Formula; Symmetry; Case; Method; Remark; Result
SSr2Te; R-3m, #166; -; DFT-r2SCAN; without LO-TO splitting; ω_max(Γ) 191 1/cm
Br2PdSe6; P-1, #2; -; DFT-r2SCAN; -; calculated E_g 0.9 eV
InRb2Sr; P4/mmm, #123; -; mBEEF; -; formation energy 0.1 eV atom⁻¹
inverse Heusler GaMn2Ni; F-43m, #216; -; PET-OMat-S (machine-learned potential); doubtful: the cell is unstable against strain in DFT; bulk modulus B 150 GPa
ClHIK; Pm, #6; -; SCAN+rVV10; -; calculated minimum direct band gap 4.423 eV
F8SiSr2; C2/m, #12; ε_[001] = +2%, uniaxial; DFT-PBEsol; -; V/N 14 Å3/atom
NiTa; P4/nmm, #129; -; DFT-PBEsol; -; V/N 14 Å3/atom
Cs3BrI2; P-3m1; -; HSE12; -; calculated minimum direct band gap 5.174 eV
SnPtO4; Fdd2; -; DFT-PBEsol; doubtful; ε(0) 13
Cd2PbSSeTe; I4mm, #107; -; DFT-PBEsol; -; lowest zone-centre optic mode frequency (negative when imaginary) 23.08 1/cm
NiO3Si; R-3, #148; -2.25% uniaxial deformation along [0001], cell otherwise fixed; PBEsol+DMFT; -; "largest screened d-shell local moment in the paramagnetic phase 1.877 μ_B; maximum instantaneous local moment of a d shell 1.909 μ_B"
Ba3Bi4Cs4Sr; I-42m, #121; -; PBE0+SOC; -; "isotropic shear modulus μ (Hill approximation) 5.18 GPa; Young's modulus (Voigt–Reuss–Hill average) 13.55 GPa; max. Γ phonon freq. (computed cell) 116.6 1/cm; excess enthalpy over a mechanical mixture of P4/nmm CsSrBi and P4/nmm CsBaBi 1.955 meV per atom; VRH Poisson's ratio 0.307; isotropic aggregate V_P 1.986 km s⁻¹"
Ni6WZn; P4/mmm, #123; +2% (001) biaxial strain, out-of-plane dimension fixed; DFT-HSE06; -; "electronic DOS in a window of about ±0.2 eV centered on the Fermi energy 0.213 states/eV per atom; energy relative to the unstrained structure 12.94 meV per atom; avg. in-plane stress (+ = tension) 8.739 GPa"
NPdTi2; R3m, #160; -; PET-OMAD-S (machine-learned potential); -; "isotropic shear modulus μ (Hill approximation) 74.19 GPa; Young's modulus (Voigt–Reuss–Hill average) 196.8 GPa; c11 314.8 GPa; c12 120.8 GPa; c13 122.2 GPa; c33 341.2 GPa"
Ga4InIrY; P4/mmm, #123; -; DFT-r2SCAN; -; "ρ_ph(300 K) in the ab plane 15.33 uOhm cm; phonon-limited electrical resistivity ρ_c at room temperature 23.30 uOhm cm; λ_ep 0.342; mean free path of electrons at room temperature 11.04 nm"
AlH6NaRb2; Fm-3m, #225; -; HLE17; -; CBM effective mass 0.45 m_e
AgPt4; C2/m, #12; -; PBEsol+SOC; -; electronic DOS in a window of about ±0.4 eV centered on the Fermi energy 1.112 states/eV per atom
Co2Pd5Pt; I4/mmm, #139; -; DFT-PBEsol; -; V/N 14 Å3/atom
B2BaO6Y; R-3, #148; -; DFT-r2SCAN; -; "electronic DOS in a window of about ±0.2 eV centered on the Fermi energy 0.859 states/eV per atom; isotropic shear modulus μ (Hill approximation) 27.25 GPa; Young's modulus (Voigt–Reuss–Hill average) 73.18 GPa; c11 151.7 GPa; c12 62.31 GPa; c13 60.80 GPa"
BCZr2; Amm2, #38; -; rev-vdW-DF2; -; V/N 13 Å3/atom
Ag2AuCl6Rb3; C2/m, #12; -; DFT (LDA); doubtful; directionally averaged hole effective mass (harmonic mean) 2.948 m_e
CaGeO5Zr; C2/c, #15; +1.6% (001) biaxial strain, out-of-plane dimension fixed; DFT-r2SCAN; without LO-TO splitting; ω_max(Γ) 841 1/cm
L12 CrNi3; -; -; HSE12s; doubtful: the cell isn't fully relaxed; magnetic moment 1.9 μB per atom
BaCu2; P6/mmm, #191; -; HSEsol; -; "c13 27.84 GPa; c33 52.03 GPa; c44 22.15 GPa; VRH Poisson's ratio 0.291; isotropic aggregate V_P 3.309 km s⁻¹; v_t (polycrystal) 1.798 km s⁻¹"